At the PBEsol on rescaled r2SCAN geometries level, a free-standing 1.17 nm thick (001) film of TaAs (I41md) (8 atomic layers, unlike faces with the top one Ta-terminated, with 8.4 N atoms/nm² adsorbed in an ordered layer on the top face) (remark: this method missed its lab check on elements' work functions) shows a (Φ_top + Φ_bottom)/2 of 5.94 eV.
At the rev-vdW-DF2 level, the band of the O-H stretch of OH bonded to Si (the higher in wavenumber of 2 such; one mode per cell) at the reacting site after the step Zn-O-H* + HfCl4 → Zn-O-HfCl3* + HCl (earlier: ZnMe2 binds at O-H and loses Me as CH4, then H2O replaces the grafted group's Me with OH, releasing CH4) on Q³ α-cristobalite SiO2(101) surface (4.9 SiOH nm⁻²) (A_cell = 1.6 nm²) (remark: such values missed their lab check in r2SCAN+rVV10; the product may have lower forms) shows a harmonic vibrational frequency of 3699 cm⁻¹.
At the HSE06-D3(BJ)//r2SCAN+rVV10 level, the etch step *GeCl + HCl(g) → *GeCl-Cl + H (on 1 O) (HCl splitting its H-Cl bond; once the site has reacted with 1 HCl) on bare rutile GeO2(110) (1.07 nm² cell) (remark: sensitive to the slab's thickness) shows a theoretical thin-slab energy gap before the reaction step, taking surface states into account of 3.54 eV, a vacuum-aligned HOMO level of the starting slab of -9.05 eV and a vacuum-aligned LUMO level of the starting slab of -5.51 eV.
At the PBEsol on r2SCAN+rVV10 geometries level, an O vacancy at the 180° domain wall on (100) in polar orthorhombic (Pca2₁) HfO2 (same tetragonal distortion in both domains, no polar-layer offset, q = +1, defect at nonpolar parent coordinates (0.25, 0.75, 0.25), 3-coordinate O site, 51 Å² of DW per defect, DW motion without O leaving its cation tetrahedron) (remark: not checked against measurements; the wall slides freely from some places; the fixed cell favours places midway through a step; depends on the cell's width; uncorrected for its images' field, which can attract the wall) shows a migration barrier for the domain-wall step through the defect, easier direction of 0.087 eV, an energy barrier for the domain wall to step through the defect in the harder direction of 0.094 eV, an Ea for domain-wall motion past the defect (overall, easy direction) of 0.515 eV and an Ea for domain-wall motion past the defect (overall, hard direction) of 0.519 eV.
At the rev-vdW-DF2//r2SCAN+rVV10 level, the reaction H2O(g) → O(surface) + H2(g) on Si0.5Ge0.5(100) with the buckled-dimer p(2×2) reconstruction, originally bare, with an adsorbed O density of 6.5 atoms nm⁻² (A = 1.23 nm² per surface cell) (remark: r2SCAN+rVV10 missed its lab check on metals; a rebuilt layer, which a real surface needn't reach; one random arrangement of the alloy) shows an average reaction energy from zero to this coverage of -1.58 eV.
According to RPBE, N diffusion along the Σ17 (410)[001] symmetric tilt grain boundary in fcc Cu (remark: the same calculation in r2SCAN missed its lab check) has a ΔE_seg (reference: most stable solute site in bulk Cu, negative = segregation favored) of -0.84 eV.
At the optB86b-vdW on r2SCAN geometries level, germanium impurity atoms dissolved in TaN (P-62m) (rich limits from the elemental reference phases or the onset of spontaneous vacancy formation, neglecting secondary compound phases) (remark: not checked against measurements; may not be converged with the cell's size; this route is in doubt) shows an activation energy for interstitial diffusion at equilibrium under Ta-rich conditions, referenced to the most stable site of 7.77 eV and an activation energy for interstitial diffusion at equilibrium under N-rich conditions, referenced to the most stable site of 10.45 eV.
At the r2SCAN-D4//ωB97X-D3(BJ) level, the ligand-exchange reaction Ir(acac)(CO)2 + GeH4 → IrH(CO)2 + GeH3OC(CH3)(CHC(CH3)(O)) in the gas phase (acac: acetylacetonate) (remark: not checked against measurements; the saddle lies below the separated products) shows an enthalpy of the singlet transition state relative to the separated reactants at 298 K of 133.3 kJ/mol.